Calculated properties

LaCuTi<sub>2</sub>O<sub>6</sub> in P4/mmm was studied in MACE-MPA-0 (machine-learned potential), where its bulk modulus equals 203 GPa. LiPd<sub>2</sub>CrO<sub>4</sub> in Pmmn was studied in r²SCAN, where its largest spin moment on one atom equals 2.930 μB. Within GGA-PBE, CoRuSi<sub>2</sub> in P4/mmm (remark: doubtful: it includes the strain energy of another functional's geometry) is found to have a formation energy of -0.47 eV/atom. Within PET-MAD-S 1.6 (machine-learned potential), TiTaAl<sub>2</sub> in Amm2 is found to have a formation energy of -0.37 eV/atom.